compound & symmetry & method & remark & result \\
\hline
hexagonal LaPtAl & P-62m, #189 & r2SCAN & - & imaginary part of the interband dielectric function at 3 eV 10; imaginary part of the interband dielectric function at 5 eV 9.0 \\
hexagonal BaZnSn & P6$_3$/mmc, #194 & r2SCAN & - & spectral position of the reflectivity minimum 500 nm; reflectance R(λ$_{dip}$) 34 % \\
orthorhombic CrCoRh & Cmcm, #63 & r2SCAN & - & (ρλ)_max (worst transport axis) 22.5 ×10⁻¹⁶ Ω m² \\
AgGaP2Se6 & Pbca & r2SCAN+rVV10 & - & per-atom electron population of the occupied Se(4p) states 4.4; occupied Se 4p band centre relative to the VBM -2.76 eV \\
tetragonal SmCuGa$_3$ & I4mm, #107 & r2SCAN & - & CIELAB lightness 82; a* (CIELAB colour) -1; CIELAB b* 2; chroma (C*$_{ab}$) 3 \\
tetragonal La$_2$Ru & P4$_2$/mnm, #136 & r2SCAN & - & reflectivity at 450 nm 52 %; reflectivity at 550 nm 55 %; reflectivity at 633 nm 54 %; reflectivity at 650 nm 55 % \\
NHS7 & Pnma & r2SCAN+rVV10 & - & electron effective mass m$_n$* (density of states) 2.6 mₑ; effective density of states in the conduction band at 300 K 1e+20 cm⁻³; energy difference between the first and second conduction bands 0.00 eV; m$_h$ 2.8 mₑ; hole density-of-states effective mass 3.1 mₑ; VB effective density of states at 300 K 1.4e+20 cm⁻³ \\
CoIr & R-3m & r2SCAN & - & closest Co–Ir contact distance 2.60 angstrom \\
monoclinic RbAgYF$_5$ & C2/c, #15 & r2SCAN & - & mean atomic volume 18.8 Å3/atom \\
tetragonal AgGa$_{14}$Al & P4/mmm, #123 & r2SCAN & - & imaginary part of the interband dielectric function at 3 eV 5.2; imaginary part of the interband dielectric function at 5 eV 1.2 \\
SrTaRuAs2 & I-4m2 & r2SCAN & - & reflectivity at 450 nm 43 %; reflectivity at 550 nm 40 %; reflectivity at 633 nm 36 %; reflectivity at 650 nm 36 % \\
rhombohedral Hf$_2$SbSe$_2$ & R-3m, #166 & r2SCAN+rVV10 & - & stiffness coefficient c$_{11}$ 115 GPa; stiffness coefficient c$_{12}$ 30.3 GPa; stiffness coefficient c$_{13}$ 20.0 GPa; stiffness coefficient c$_{33}$ 52.6 GPa; stiffness coefficient c$_{44}$ 14.2 GPa; stiffness coefficient c$_{14}$ -6.2 GPa \\
cubic Sc$_6$Mg$_2$CN & Fm-3m, #225 & r2SCAN & - & DOS at E$_F$ 0.53 per eV per atom \\
tetragonal Ho$_5$Co$_2$Bi & I4/mcm, #140 & r2SCAN & 4f levels left out & Fermi-level DOS including spin-orbit effects 0.62 per eV per atom \\
tetragonal Pt$_8$Si & I4/mmm, #139 & r2SCAN & - & (ρλ)_max (worst transport axis) 7.51 ×10⁻¹⁶ Ω m² \\
orthorhombic Sc$_8$Fe$_2$Ag & Imm2, #44 & r2SCAN & - & stiffness coefficient c$_{11}$ 114 GPa; stiffness coefficient c$_{12}$ 38.7 GPa; stiffness coefficient c$_{13}$ 45.2 GPa; stiffness coefficient c$_{22}$ 111 GPa; stiffness coefficient c$_{23}$ 46.6 GPa; stiffness coefficient c$_{33}$ 105 GPa \\